| Compound | Symmetry | Method | Remark | Result |
|---|---|---|---|---|
| ordered Mg₀.₂₅Cd₀.₇₅S₀.₅Te₀.₅ | No. 156 | MACE-MPA-0 (machine-learned potential) | - | shear modulus (Hill average) 13.90 GPa; Young's modulus (Hill average) 37.38 GPa; elastic constant C11 58.86 GPa; elastic constant C12 32.32 GPa; elastic constant C13 28.07 GPa; elastic constant C33 66.92 GPa |
| Sn₂PbSiO₈ | No. 12 | PBEsol | - | shear modulus (Hill average) 91.50 GPa; Young's modulus (Hill average) 235.8 GPa; Poisson's ratio (Hill average) 0.289; longitudinal speed of sound in a polycrystal 6.490 km/s; transverse speed of sound in a polycrystal 3.538 km/s; elastic Debye temperature 522.4 K |
| Ga3AlP2Sb2 | P3m1 | PET-OMat-S (machine-learned potential) | - | shear modulus (Hill average) 30.06 GPa; Young's modulus (Hill average) 76.44 GPa; elastic constant C11 97.01 GPa; elastic constant C12 37.39 GPa; elastic constant C13 27.41 GPa; elastic constant C33 123.9 GPa |
| HfRhPtZn | No. 119 | MACE-MPA-0 (machine-learned potential) | - | shear modulus (Hill average) 71.79 GPa; Young's modulus (Hill average) 192.0 GPa; elastic constant C11 261.5 GPa; elastic constant C12 167.2 GPa; elastic constant C13 165.2 GPa; elastic constant C33 249.7 GPa |
| NaSrSCl | No. 160 | PBEsol | - | shear modulus (Hill average) 14.81 GPa; Young's modulus (Hill average) 37.70 GPa; elastic constant C11 59.42 GPa; elastic constant C12 19.96 GPa; elastic constant C13 16.09 GPa |
| KLi₂As | No. 160 | PBEsol | - | shear modulus (Hill average) 11.71 GPa; Young's modulus (Hill average) 29.66 GPa; elastic constant C11 66.86 GPa; elastic constant C12 10.27 GPa; elastic constant C13 0.59 GPa |
| Cs2Li2ThO4 | C2/m | MACE-MPA-0 (machine-learned potential) | - | shear modulus (Hill average) 20.42 GPa; Young's modulus (Hill average) 52.97 GPa; Poisson's ratio (Hill average) 0.297; longitudinal speed of sound in a polycrystal 3.464 km/s; transverse speed of sound in a polycrystal 1.863 km/s; elastic Debye temperature 236.1 K |
| GaAl₂N₂P | No. 119 | PET-OMat-S (machine-learned potential) | - | shear modulus (Hill average) 67.22 GPa; Young's modulus (Hill average) 172.3 GPa; elastic constant C11 229.0 GPa; elastic constant C12 56.85 GPa; elastic constant C13 105.7 GPa; elastic constant C33 189.4 GPa |
| Ag₂MgGeTe₄ | No. 82 | PBEsol | - | shear modulus (Hill average) 13.61 GPa; Young's modulus (Hill average) 37.05 GPa; elastic constant C11 55.93 GPa; elastic constant C12 38.67 GPa; elastic constant C13 39.10 GPa |
| iron germanium sulfide | No. 121 | PET-OMat-S (machine-learned potential) | - | shear modulus (Hill average) 19.34 GPa; Young's modulus (Hill average) 48.76 GPa; Poisson's ratio (Hill average) 0.260; longitudinal speed of sound in a polycrystal 4.119 km/s; transverse speed of sound in a polycrystal 2.344 km/s; elastic Debye temperature 280.9 K |
| Pb3C2Ge | Imm2 | MACE-MPA-0 (machine-learned potential) | - | shear modulus (Hill average) 25.61 GPa; Young's modulus (Hill average) 67.26 GPa; Poisson's ratio (Hill average) 0.313; longitudinal speed of sound in a polycrystal 3.251 km/s; transverse speed of sound in a polycrystal 1.696 km/s; elastic Debye temperature 200.6 K |
| HfTi2Li3 | P4/mmm | PET-OMat-S (machine-learned potential) | - | shear modulus (Hill average) 22.67 GPa; Young's modulus (Hill average) 59.69 GPa; elastic constant C11 66.07 GPa; elastic constant C12 51.11 GPa; elastic constant C13 48.52 GPa; elastic constant C33 60.89 GPa |
| WPtCuZn | No. 216 | HSE06 | doubtful: the cell is unstable against strain in DFT | shear modulus (Hill average) 32.88 GPa; Young's modulus (Hill average) 93.86 GPa; elastic constant C11 217.5 GPa; elastic constant C12 214.2 GPa; elastic constant C44 101.7 GPa; Poisson's ratio (Hill average) 0.427 |
| AgPt₃Cu₂Al₂ | No. 69 | EAM (force field) | doubtful: it relaxed to a cell whose proportions differ from the given one's by over 8% | shear modulus (Hill average) 58.52 GPa; Young's modulus (Hill average) 158.3 GPa; highest zone-centre vibration of the computed cell 316.4 cm⁻¹; energy of mixing from Pt2CuAl and Ag2CuAl in the P4/mmm structure 68.69 meV/atom; Poisson's ratio (Hill average) 0.352; longitudinal speed of sound in a polycrystal 4.486 km/s |
| KAgTe | No. 194 | SevenNet-0 (machine-learned potential) | - | shear modulus (Hill average) 9.47 GPa; Young's modulus (Hill average) 24.53 GPa; elastic constant C11 53.76 GPa; elastic constant C12 31.87 GPa; elastic constant C13 6.90 GPa; elastic constant C33 18.70 GPa |
| Ag₂CaCl₄ | No. 12 | MACE-MPA-0 (machine-learned potential) | - | shear modulus (Hill average) 7.74 GPa; Young's modulus (Hill average) 20.10 GPa; Poisson's ratio (Hill average) 0.298; longitudinal speed of sound in a polycrystal 2.806 km/s; transverse speed of sound in a polycrystal 1.504 km/s; elastic Debye temperature 165.6 K |